Simulation summary

C on O's site in hexagonal La2O3 (P-3m1) (charge -1, spin 1/2, on the O site with 6 La at a mean 2.73 Å, about D3d symmetry, nucleus: La with 6 O at 2.39 to 2.78 Å and 1 C at 2.73 Å, 2.73 Å from the atom with the most spin, mean of 6 alike) was studied in hybrid DFT (HSE06) (remark: the isotropic part lacks core polarization), where its principal ¹³⁹La hyperfine value (smallest in size) equals 28.2 MHz, its principal ¹³⁹La hyperfine value (middle in size) equals 31.2 MHz and its principal ¹³⁹La hyperfine value (largest in size) equals 73.7 MHz. A F$_\text{i}$ center in RuSi (ruthenium monosilicide) (Pm$\bar{3}$m, No. 221) (minimum-energy F site, 1 Si in the coordination shell, with Si dislodged from host lattice sites) was studied in DFT (r2SCAN), where its Bader charge of F equals -0.96 e and its Bader volume of F equals 7.9 Å³. Within DFT (r2SCAN), V$_\text{N}$-V$_\text{B}$ in c-boron nitride (charge -2, atom: B with 4 N at 1.47 to 1.62 Å, 2.5 Å from the defect) (remark: the vacancy's electrons may be shared out unevenly) is found to have a Bader charge of B (ground state) of 2.20 e and a change in the Bader charge of B (from the perfect crystal) of 0.01 e. Within optB88-vdW//rev-vdW-DF2, the reaction Ru(CH2CHCHCH2)(CO)3(g) + 9/16 chd(g) → Ru(s) + 15/16 C6H6(g) + 13/16 CH2CHCHCH2(g) + 3/2 CO2(g) (chd: 1,3-cyclohexadiene) (remark: this method missed its lab check, putting depositions too far uphill) is found to have an electronic reaction energy of -1.06 eV, a reaction free energy with each gas at 1 bar (200 °C) of -2.02 eV, a reaction free energy with each gas at 1 bar (300 °C) of -2.21 eV and a reaction free energy with each gas at 1 bar (400 °C) of -2.40 eV. Within HISS, near-interface W_In plus H in an a-Al$_{2}$O$_{3}$/a-In$_{3}$GaZn$_{2}$O$_{8}$ stack (a-In$_{3}$GaZn$_{2}$O$_{8}$ side of interface 1, d = 0.3 Å) (remark: one site in one model; not checked against measurements) is found to have a binding energy (positive if bound) relative to a free H atom (charge +3 before and after) of 1.92 eV, a binding energy (positive if bound) relative to a free H atom (charge +2 before and after) of 2.29 eV, a binding energy (positive if bound) relative to a free H atom (Fermi level at the VBM of amorphous In3GaZn2O8) of 4.74 eV, a binding energy (positive if bound) relative to a free H atom (Fermi level at mid-gap of amorphous In3GaZn2O8) of 3.14 eV and a binding energy (positive if bound) relative to a free H atom (Fermi level at the CBM of amorphous In3GaZn2O8) of 2.12 eV. Within RPBE, the coincidence interface of Rh(111) with Ti-terminated TiN(111) (matched at 16:13 surface cells, rotated by 13.9°, TiN strained by -0.4% and -0.4%) (remark: the same calculation in r2SCAN missed its lab check; an idealized interface; its electronic or magnetic state is unsure) is found to have a work of adhesion of 4.72 J/m². The reaction [C4H9O3P]H* + Hf(NMe2)4 → [C4H9O3P]Hf(NMe2)3* + HNMe2 (Hf(NMe2)4 = tetrakis(dimethylamido)hafnium) at a full inhibitor layer of butylphosphonic acid (bound by BuPO3H2 + OH* → PC4H10O3* + H2O; 3.4 per nm²), less one molecule per cell, on a-SiO$_{2}$ (4.1 OH/nm²) (lateral cell area 1.45 nm², under 10 Pa of gas) was studied in transition-state theory on r2SCAN+rVV10 (remark: not checked against measurements; a chelated product may be lower; an upper limit; one patch of a glass that a learned potential made; the slab has a lower form; with estimated vibrations), where its Arrhenius activation energy of desorption of the gaseous product (250 °C) equals 0.91 eV, its log10 of the prefactor of desorption of the gaseous product in s⁻¹ (250 °C) equals 16.8 and its log10 of the rate constant of desorption of the gaseous product in s⁻¹ (250 °C) equals 8.0. Within detailed balance with unit sticking on rev-vdW-DF2, C$_{2}$H$_{4}$ adsorbed on the Si-terminated TaSi$_{2}$(10$\bar{1}$2) surface (remark: this method missed its lab check on binding energies) is found to have a log10 of the desorption rate constant in s⁻¹ (200 °C) of 6.4, a log10 of the desorption rate constant in s⁻¹ (300 °C) of 8.3 and a log10 of the desorption rate constant in s⁻¹ (400 °C) of 9.6. The 11 O atoms (those within 4 Å of the defect) at an O vacancy (charge 0; the missing O was bonded to 2 Ga and 1 Zn; nearest metals Ga at 1.4 Å, Ga at 1.5 Å, Zn at 2.8 Å, In at 2.9 Å and In at 3.4 Å) in amorphous InGaZnO4 was studied in DFT (r2SCAN) (remark: not checked against measurements; a learned potential made the glass; includes a lasting rearrangement of the glass), where its mean initial-state O 1s binding-energy shift (relative to the same atoms without the defect) equals -0.10 eV. Within detailed balance with unit sticking on optB88-vdW//rev-vdW-DF2, Ir(acac)3 adsorbed on the Ir(211) surface (acac: acetylacetonate) (remark: the same calculation in rev-vdW-DF2 missed its lab check on binding energies) is found to have a log10 of the desorption rate constant in s⁻¹ (200 °C) of -13.7, a log10 of the desorption rate constant in s⁻¹ (300 °C) of -7.6 and a log10 of the desorption rate constant in s⁻¹ (400 °C) of -3.3. The reaction HfCl4 → HfCl3* + Cl* at a full inhibitor layer of butanal (bound by butanal → C4H7O* + ½ H2; 5.6 per nm²) on bare TiN(100) (1.78 nm² cell) was studied in optB88-vdW//r2SCAN+rVV10 (remark: not checked against measurements; an unconfirmed saddle; other bonds change too), where its transition-state energy (relative to the separated reactants) equals -0.53 eV, its activation barrier (from the adsorbed state) equals 0.05 eV and its shift of the transition-state energy by the inhibitor (inhibited less uninhibited surface, each at its best site) equals 1.31 eV. Within DFT-PBEsol, monoclinic (P21/c) HfO2 with La on 6.25% of the cation sites and Ta on 6.25% of the cation sites (clamped to the polar phase's (001) plane at -2% biaxial strain, in its own lowest orientation, one quasi-random Hf28La2Ta2O64 cell) (remark: not checked against measurements) is found to have a mean static permittivity (at fixed strain) of 19.2, a static permittivity normal to the film (at fixed strain, with its long axis along the film's normal and its twofold axis in the film's plane) of 16.0, a mean optical permittivity of 5.05, a lowest principal static permittivity (at fixed strain) of 15.8, a middle principal static permittivity (at fixed strain) of 19.8 and a highest principal static permittivity (at fixed strain) of 22.0.